crystal  system  theory  remark  lowest-energy charge state with the Fermi level at the GaN valence band edge [e]  stable charge q at the GaN conduction-band edge Fermi level position [e]
vacant N site close to the coherent, pseudomorphic Al0.5Ga0.5N/GaN(0001) interface  4.2 Å into the GaN from interface 1, the Ga face, (0001), of GaN against Al0.5Ga0.5N, at a site bonded to 4 Ga  HISS  one site in one model; shallow levels aren't counted  3  -1
H-decorated V_N near the interface between Al2O3 and GaN(0001)  6.2 Å into the GaN from interface 2, the N face, (000-1), of GaN against Al2O3  DFT-HSE06  one site in one model; shallow levels aren't counted; the passivant doesn't stay bonded at the defect  2  0.00
F-decorated V_N near the interface between HfO2 and GaN(0001)  1.5 Å into the GaN from interface 1, the Ga face, (0001), of GaN against HfO2  HISS  one site in one model; shallow levels aren't counted; includes a wider rearrangement of the stack; its depth differs with its charge  2  0.00
an N vacancy with added 2 F near the interface of Si3N4 on the polar faces of GaN  1.4 Å into the amorphous Si3N4 from interface 2, the N face, (000-1), of GaN against Si3N4  DFT-HSE06  one site in one model; shallow levels aren't counted  2  -1
near-interface H interstitial at Al2SiO5 on GaN(0001)  5.1 Å into the GaN from interface 2, the N face, (000-1), of GaN against Al2SiO5, bonded to 1 N at charge +1, bonded to 3 Ga at charge -1  TASK  one site in one model; shallow levels aren't counted  1  -1
a Ga dangling bond (backed by three N) with added O near the interface of SiO2 on the polar faces of GaN  0.7 Å into the GaN from interface 1, the Ga face, (0001), of GaN against SiO2  HISS  one site in one model; shallow levels aren't counted; a lower structure may be missing; the passivant also bonds to other atoms  1  -1